Task: estimate the PBEsol result for Ir3Ge [Pm-3m].
Answer: lowest Γ-point phonon frequency excluding acoustic modes (imaginary reported as negative) 56.03 cm-1

Task: estimate the SevenNet-0 (machine-learned potential) result for Ni2 U1 [Cmcm].
Answer: lowest Γ-point phonon frequency excluding acoustic modes (imaginary reported as negative) 50.81 cm-1

Task: estimate the PET-OMat-S (machine-learned potential) result for Pd1 Pt1 Si4 [R-3m].
Answer: lowest Γ-point phonon frequency excluding acoustic modes (imaginary reported as negative) 46.37 cm-1

Task: estimate the PET-MAD-S 1.6 (machine-learned potential) result for Al1 As3 Ga4 N2 [Imm2].
Answer: lowest Γ-point phonon frequency excluding acoustic modes (imaginary reported as negative) 67.32 cm-1

Task: estimate the SevenNet-0 (machine-learned potential) result for OsIn3 [P42/mnm].
Answer: lowest Γ-point phonon frequency excluding acoustic modes (imaginary reported as negative) 29.61 cm-1

Q: What does PBEsol give for Ca1 La2 O4 [Fd-3m]?
A: The lowest Γ-point phonon frequency excluding acoustic modes (imaginary reported as negative) is 49.29 cm-1.

Q: What does PET-OMAD-S (machine-learned potential) give for C3 Hg1 Mg2 N6 [C2/m]?
A: The lowest Γ-point phonon frequency excluding acoustic modes (imaginary reported as negative) is 76.78 cm-1.

Task: estimate the PET-OMAD-S (machine-learned potential) result for Si4 Ta2 Ti3 [P21/c].
Answer: lowest Γ-point phonon frequency excluding acoustic modes (imaginary reported as negative) 103.5 cm-1

Q: What does PET-MAD-S 1.6 (machine-learned potential) give for YScTe [P4/nmm]?
A: The lowest Γ-point phonon frequency excluding acoustic modes (imaginary reported as negative) is 76.95 cm-1.

Task: estimate the MEAM (force field) result for Al6 Co5 [Immm].
Answer: lowest Γ-point phonon frequency excluding acoustic modes (imaginary reported as negative) 145.6 cm-1

Q: What does MACE-MPA-0 (machine-learned potential) give for Co1 Ga1 V2 [Ama2]?
A: The lowest Γ-point phonon frequency excluding acoustic modes (imaginary reported as negative) is 95.92 cm-1.

Task: estimate the PET-OMat-S (machine-learned potential) result for C3 Ge5 Si7 Sn1 [R3m].
Answer: lowest Γ-point phonon frequency excluding acoustic modes (imaginary reported as negative) 41.46 cm-1

Q: What does r²SCAN+D3(BJ) give for C14H9I [Pnma] (at p = 1.5 GPa)?
A: The lowest Γ-point phonon frequency excluding acoustic modes (imaginary reported as negative) is 21.43 cm-1.

Q: What does HSE06 give for Al4 Cu1 Ir3 La2 [P-4m2]?
A: The lowest Γ-point phonon frequency excluding acoustic modes (imaginary reported as negative) is 51.36 cm-1.

Task: estimate the PBEsol result for Cu2 Pt1 Sc3 [P4/mmm].
Answer: lowest Γ-point phonon frequency excluding acoustic modes (imaginary reported as negative) 82.85 cm-1

Q: What does SevenNet-l3i5 (machine-learned potential) give for ordered Ba0.75Sr0.25Mg [P4/mmm]?
A: The lowest Γ-point phonon frequency excluding acoustic modes (imaginary reported as negative) is 36.66 cm-1.

Q: What does SevenNet-0 (machine-learned potential) give for Au3In4 [C2/m]?
A: The lowest Γ-point phonon frequency excluding acoustic modes (imaginary reported as negative) is 26.23 cm-1.

Task: estimate the PET-OMat-S (machine-learned potential) result for Ga1 Tl2 Zr1 [I4/mmm].
Answer: lowest Γ-point phonon frequency excluding acoustic modes (imaginary reported as negative) 47.57 cm-1

Q: What does r²SCAN+D3(BJ) give for C28H24N2O4S4 [P-1] (at p = 2 GPa)?
A: The lowest Γ-point phonon frequency excluding acoustic modes (imaginary reported as negative) is 54.38 cm-1.

Task: estimate the PET-OMat-S (machine-learned potential) result for H6 Li1 Na2 V1 [Fm-3m].
Answer: lowest Γ-point phonon frequency excluding acoustic modes (imaginary reported as negative) -134.7 cm-1

Q: What does BEEF-vdW give for Ca3 O1 Zn1 [Pm-3m]?
A: The lowest Γ-point phonon frequency excluding acoustic modes (imaginary reported as negative) is 111.6 cm-1.

Q: What does r2SCAN give for Y2S2Te [P-3m1]?
A: The lowest Γ-point phonon frequency excluding acoustic modes (imaginary reported as negative) is 84.97 cm-1.

Q: What does MACE-MPA-0 (machine-learned potential) give for TiNb2MoO6 [R3] (remark: doubtful: it relaxed to a cell whose proportions differ from the given one's by over 8%)?
A: The lowest Γ-point phonon frequency excluding acoustic modes (imaginary reported as negative) is 75.19 cm-1.

Task: estimate the PBEsol result for In7 Ti1 [Fm-3m].
Answer: lowest Γ-point phonon frequency excluding acoustic modes (imaginary reported as negative) 34.48 cm-1